Simulation summary

Within HSE12, Pd₇Co (Fm3̄m, No. 225) is found to have a minimum optical phonon frequency ω_min at the Γ point (imaginary modes negative) of 89.00 cm^-1.

Nb5MoC3N3 (P3m1) was studied in PBEsol, where its minimum optical phonon frequency ω_min at the Γ point (imaginary modes negative) equals 79.25 cm^-1, its 300 K lattice-scattering resistivity in the basal plane equals 21.39 μΩ-cm, its phonon-limited resistivity along the c axis at 300 K equals 66.77 μΩ-cm, its electron-phonon coupling strength λ equals 0.368 and its mean free path l_e of conduction electrons at 300 K equals 6.247 nm.

Within r2SCAN, NbV₄B₄ (I4/m, No. 87) is found to have a minimum optical phonon frequency ω_min at the Γ point (imaginary modes negative) of 139.5 cm^-1.

ordered ZrS₁.₅Se₀.₅ (C2/m, No. 12) was studied in PET-MAD-S 1.6+D3(BJ) (machine-learned potential), where its minimum optical phonon frequency ω_min at the Γ point (imaginary modes negative) equals 52.88 cm^-1.

Mo₂Ta₂CN (Pm, No. 6) was studied in PET-OMAD-S (machine-learned potential), where its minimum optical phonon frequency ω_min at the Γ point (imaginary modes negative) equals 124.5 cm^-1.

ordered MgSe₀.₇₅Te₀.₂₅ (Cm, No. 8) (-1% uniaxial strain along [010]) was studied in r2SCAN, where its minimum optical phonon frequency ω_min at the Γ point (imaginary modes negative) equals 49.70 cm^-1, its mean high-frequency relative permittivity equals 4.461 and its directionally averaged long-wavelength refractive index equals 2.112.

Within r2SCAN, Sc₂MgSeSTe₂ (P1, No. 1) is found to have a minimum optical phonon frequency ω_min at the Γ point (imaginary modes negative) of 48.23 cm^-1, a mean high-frequency relative permittivity of 5.390 and a directionally averaged long-wavelength refractive index of 2.322.

AcSCl (F4̄3m, No. 216) (-1% biaxial strain in the (111) plane) was studied in PBEsol, where its minimum optical phonon frequency ω_min at the Γ point (imaginary modes negative) equals 158.1 cm^-1, its mean high-frequency relative permittivity equals 4.884, its directionally averaged long-wavelength refractive index equals 2.210 and its birefringence (n_e − n_o) equals 0.002.

Within PBEsol, GaZn₃Mn₄Si₄ (Amm2, No. 38) is found to have a minimum optical phonon frequency ω_min at the Γ point (imaginary modes negative) of 111.0 cm^-1.

β-tellurium trioxide (at 4 GPa) was studied in PBEsol, where its minimum optical phonon frequency ω_min at the Γ point (imaginary modes negative) equals 200.5 cm^-1, its lattice thermal conductivity (κ_xx + κ_yy + κ_zz)/3 at 300 K equals 56.25 W m-1 K-1, its 300 K lattice thermal conductivity (LTC) transverse to the c axis equals 47.88 W m-1 K-1, its c-axis lattice thermal conductivity at 300 K equals 72.98 W m-1 K-1 and its orientation-averaged phonon thermal conductivity at 300 K for isotopically pure material equals 58.30 W m-1 K-1.

Cd₂KCsSPo₂ (Cm, No. 8) was studied in PBEsol, where its minimum optical phonon frequency ω_min at the Γ point (imaginary modes negative) equals 36.61 cm^-1.

gadolinium oxyfluoride (P4/nmm, No. 129) was studied in r2SCAN, where its minimum optical phonon frequency ω_min at the Γ point (imaginary modes negative) equals 91.63 cm^-1.

Within HSE06, LiAuNb (Cmme, No. 67) is found to have a minimum optical phonon frequency ω_min at the Γ point (imaginary modes negative) of 41.96 cm^-1.

PdCs₂F₆ (P3̄m1, No. 164) was studied in r2SCAN, where its minimum optical phonon frequency ω_min at the Γ point (imaginary modes negative) equals 57.64 cm^-1, its mean high-frequency relative permittivity equals 2.538, its directionally averaged long-wavelength refractive index equals 1.593 and its birefringence (n_e − n_o) equals -0.035.

Al₂Ru₃Mo (P4/mmm, No. 123) was studied in PET-OMAD-S (machine-learned potential), where its minimum optical phonon frequency ω_min at the Γ point (imaginary modes negative) equals 121.5 cm^-1.

CuZnPt₂Ba₄Sb₄ (Imm2, No. 44) (-1% uniaxial strain along [001]) was studied in PBEsol, where its minimum optical phonon frequency ω_min at the Γ point (imaginary modes negative) equals 44.64 cm^-1.